Calculated properties

When ZrScNi4Si4 in Cmmm is calculated with r²SCAN (remark: doubtful: it includes the strain energy of another functional's geometry), the ΔH_mix relative to ScNi2Si2 (I4/mmm) and ZrNi2Si2 (I4/mmm) is -0.406 meV per atom.